Computed values

Tl (Fm-3m)
functional: r2SCAN
unscreened plasma energy of the conduction electrons: 8.93 eV
lowest-energy plasmon: 10.23 eV
−ε′/ε″ (633 nm): 1.4
solar absorptance of an opaque sample: 17 %
daylight transmission at 10 nm thickness: 26 %
⟨ε2^inter⟩ (800–2500 nm): 17

MgCr2B6 (Immm)
functional: r2SCAN
mean Bader basin volume V_Bader of Mg: 5.9 Å^3
mean Bader basin volume V_Bader of Cr: 9.0 Å^3
mean Bader basin volume V_Bader of B: 9.4 Å^3